Computed values

With transition-state theory on PBEsol, we obtain for a single Al adatom on Al(111) with Mn in a quarter of its top layer (remark: not checked against measurements; the adatom is metastable, as it's lower once it enters or rearranges the surface; the adatom is partly embedded, or the surface buckles under it; the added element's arrangement is assumed; the prefactor is assumed, and may be tenfold off) a rate per path of the adatom exchange mechanism with a surface-layer atom at 25 °C of 2.5e+11 s⁻¹ and a rate per path of the adatom exchange mechanism with a surface-layer atom at 100 °C of 5.3e+11 s⁻¹.

Calculations on an iron adatom on rhodium (110) with transition-state theory on r²SCAN+rVV10 with PBEsol's prefactor (remark: this method missed its lab check on barriers; the slab's magnetism may be an artefact; the prefactor is assumed, and may be tenfold off) yield a rate per path of the adatom exchange mechanism with a surface-layer atom at 25 °C of 16 s⁻¹, a rate per path of the adatom exchange mechanism with a surface-layer atom at 100 °C of 2800 s⁻¹, a rate per path of the adatom exchange mechanism with a surface-layer atom at 250 °C of 1e+06 s⁻¹ and a rate per path of the adatom exchange mechanism with a surface-layer atom at 400 °C of 2.8e+07 s⁻¹.

With transition-state theory on PBEsol with r²SCAN+rVV10's prefactor, we obtain for a niobium adatom on silver (100) (remark: the same calculation in r2SCAN+rVV10 missed its lab check on barriers; the prefactor is assumed, and may be tenfold off) a rate per path of the adatom exchange mechanism with a surface-layer atom at 25 °C of 7200 s⁻¹, a rate per path of the adatom exchange mechanism with a surface-layer atom at 100 °C of 380000 s⁻¹, a rate per path of the adatom exchange mechanism with a surface-layer atom at 250 °C of 3.6e+07 s⁻¹ and a rate per path of the adatom exchange mechanism with a surface-layer atom at 400 °C of 4.4e+08 s⁻¹.

With transition-state theory on PBEsol with r²SCAN+rVV10's prefactor, we obtain for an isolated W adatom on one Zn layer pseudomorphic with Cu(100) (remark: not checked against measurements; the adatom is metastable, as it's lower once it enters or rearranges the surface; functionals disagree on its spin; the added element's arrangement is assumed; the prefactor is assumed, and may be tenfold off; only a scale, as the barrier is under 3 kT) a rate per path of the adatom exchange mechanism with a surface-layer atom at 400 °C of 1.8e+11 s⁻¹.

With transition-state theory on PBEsol with r²SCAN+rVV10's prefactor, we obtain for a germanium adatom on tantalum (100) (remark: the same calculation in r2SCAN+rVV10 missed its lab check on barriers; the prefactor is assumed, and may be tenfold off) a rate per path of the adatom exchange mechanism with a surface-layer atom at 25 °C of 3.9e-28 s⁻¹, a rate per path of the adatom exchange mechanism with a surface-layer atom at 100 °C of 4.4e-20 s⁻¹, a rate per path of the adatom exchange mechanism with a surface-layer atom at 250 °C of 6.8e-11 s⁻¹ and a rate per path of the adatom exchange mechanism with a surface-layer atom at 400 °C of 8.4e-06 s⁻¹.

With transition-state theory on RPBE with r²SCAN+rVV10's prefactor, we obtain for a platinum adatom on molybdenum (211) (remark: the same calculation in r2SCAN+rVV10 missed its lab check on barriers; the prefactor is assumed, and may be tenfold off) a rate per path of the adatom exchange mechanism with a surface-layer atom at 25 °C of 1.4e-11 s⁻¹, a rate per path of the adatom exchange mechanism with a surface-layer atom at 100 °C of 5.7e-07 s⁻¹, a rate per path of the adatom exchange mechanism with a surface-layer atom at 250 °C of 0.11 s⁻¹ and a rate per path of the adatom exchange mechanism with a surface-layer atom at 400 °C of 88 s⁻¹.

With transition-state theory on PBEsol, we obtain for a tungsten adatom on palladium (100) (remark: the same calculation in r2SCAN+rVV10 missed its lab check on barriers; the adatom is metastable, as it's lower once it enters or rearranges the surface; the prefactor is assumed, and may be tenfold off; only a scale, as the barrier is under 3 kT) a rate per path of the adatom exchange mechanism with a surface-layer atom at 25 °C of 3.1e+11 s⁻¹, a rate per path of the adatom exchange mechanism with a surface-layer atom at 100 °C of 5.2e+11 s⁻¹, a rate per path of the adatom exchange mechanism with a surface-layer atom at 250 °C of 9.2e+11 s⁻¹ and a rate per path of the adatom exchange mechanism with a surface-layer atom at 400 °C of 1.3e+12 s⁻¹.

With transition-state theory on RPBE with r²SCAN+rVV10's prefactor, we obtain for a gallium adatom on iridium (100) (remark: the same calculation in r2SCAN+rVV10 missed its lab check on barriers; the prefactor is assumed, and may be tenfold off) a rate per path of the adatom exchange mechanism with a surface-layer atom at 25 °C of 3.7e-10 s⁻¹, a rate per path of the adatom exchange mechanism with a surface-layer atom at 100 °C of 1.1e-05 s⁻¹, a rate per path of the adatom exchange mechanism with a surface-layer atom at 250 °C of 1.4 s⁻¹ and a rate per path of the adatom exchange mechanism with a surface-layer atom at 400 °C of 920 s⁻¹.

With transition-state theory on PBEsol with r²SCAN+rVV10's prefactor, we obtain for a single Cu adatom on Au(100) (remark: the same calculation in r2SCAN+rVV10 missed its lab check on barriers; the prefactor is assumed, and may be tenfold off) a rate per path of the adatom exchange mechanism with a surface-layer atom at 25 °C of 1.3e+06 s⁻¹, a rate per path of the adatom exchange mechanism with a surface-layer atom at 100 °C of 2.7e+07 s⁻¹, a rate per path of the adatom exchange mechanism with a surface-layer atom at 250 °C of 8.3e+08 s⁻¹ and a rate per path of the adatom exchange mechanism with a surface-layer atom at 400 °C of 5.6e+09 s⁻¹.

With transition-state theory on RPBE with r²SCAN+rVV10's prefactor, we obtain for a single Mn adatom on Pt(100) (remark: the same calculation in r2SCAN+rVV10 missed its lab check on barriers; the prefactor is assumed, and may be tenfold off) a rate per path of the adatom exchange mechanism with a surface-layer atom at 25 °C of 2600 s⁻¹, a rate per path of the adatom exchange mechanism with a surface-layer atom at 100 °C of 180000 s⁻¹, a rate per path of the adatom exchange mechanism with a surface-layer atom at 250 °C of 2.3e+07 s⁻¹ and a rate per path of the adatom exchange mechanism with a surface-layer atom at 400 °C of 3.4e+08 s⁻¹.